Within DFT-r2SCAN, NaC4N3 [P-1] is found to have a Na-projected ⟨ωph⟩ of 173 cm-1, a C-projected ⟨ωph⟩ of 810 cm-1 and a N-projected ⟨ωph⟩ of 529 cm-1.
Within r2SCAN+U, Co₂F₂O₃Te [Pnma] is found to have a Co-projected ⟨ωph⟩ of 206 cm-1, a Te-projected ⟨ωph⟩ of 189 cm-1, an O-projected ⟨ωph⟩ of 438 cm-1 and a F-projected ⟨ωph⟩ of 264 cm-1.
Within r2SCAN+U, O₉P₂SrV₂ [Pnma] is found to have a Sr-projected ⟨ωph⟩ of 134 cm-1, a V-projected ⟨ωph⟩ of 294 cm-1, a P-projected ⟨ωph⟩ of 649 cm-1 and an O-projected ⟨ωph⟩ of 502 cm-1.
Within r2SCAN+rVV10, K₃SiTe₃ [C2/m] is found to have a K-projected ⟨ωph⟩ of 100 cm-1, a Si-projected ⟨ωph⟩ of 324 cm-1 and a Te-projected ⟨ωph⟩ of 84 cm-1.
Within DFT-r2SCAN, monoclinic CLi₂O₃ is found to have a Li-projected ⟨ωph⟩ of 426 cm-1, a C-projected ⟨ωph⟩ of 1020 cm-1 and an O-projected ⟨ωph⟩ of 509 cm-1.
Cu2MgSnS4 [I-42m] was studied in DFT-r2SCAN, where its Cu-projected ⟨ωph⟩ equals 109 cm-1, its Mg-projected ⟨ωph⟩ equals 253 cm-1, its Sn-projected ⟨ωph⟩ equals 141 cm-1 and its S-projected ⟨ωph⟩ equals 258 cm-1.
BaCF₂O₃Zn [P6₃/m] was studied in DFT-r2SCAN, where its Ba-projected ⟨ωph⟩ equals 92 cm-1, its Zn-projected ⟨ωph⟩ equals 189 cm-1, its C-projected ⟨ωph⟩ equals 1022 cm-1, its O-projected ⟨ωph⟩ equals 529 cm-1 and its F-projected ⟨ωph⟩ equals 234 cm-1.
Within r2SCAN+U, Cl₄CrLi₂ [C2/c] is found to have a Li-projected ⟨ωph⟩ of 268 cm-1, a Cr-projected ⟨ωph⟩ of 177 cm-1 and a Cl-projected ⟨ωph⟩ of 163 cm-1.
Within r2SCAN+rVV10, Br₃RhTe₆ [R3̄c] is found to have a Rh-projected ⟨ωph⟩ of 183 cm-1, a Te-projected ⟨ωph⟩ of 116 cm-1 and a Br-projected ⟨ωph⟩ of 83 cm-1.
Ge₃PtSr [I4mm] was studied in DFT-r2SCAN, where its Sr-projected ⟨ωph⟩ equals 109 cm-1, its Pt-projected ⟨ωph⟩ equals 106 cm-1 and its Ge-projected ⟨ωph⟩ equals 152 cm-1.
Within DFT-r2SCAN, AlCrS₃ [Pnma] is found to have an Al-projected ⟨ωph⟩ of 335 cm-1, a Cr-projected ⟨ωph⟩ of 232 cm-1 and a S-projected ⟨ωph⟩ of 269 cm-1.
NTa [I4₁md] was studied in DFT-r2SCAN, where its Ta-projected ⟨ωph⟩ equals 202 cm-1 and its N-projected ⟨ωph⟩ equals 555 cm-1.